First-principles data

When AgPt(PO4)2 in P-1 is calculated with r2SCAN, the electronic DOS at the Fermi energy is 0.27 per eV per atom.
When NbPd4Au in C2/m is calculated with r2SCAN, the bare intraband plasma frequency ħω_p is 3.78 eV, the smallest principal Drude plasma energy ħω_p is 3.45 eV, the plasmonic quality factor −ε1/ε2 at 633 nm is 0.01, the solar absorptance of an opaque sample is 37 %, the luminous transmittance T_lum for a 10 nm thin film is 16 % and the width of the photon-energy range with hyperbolic dispersion is 0.00 eV.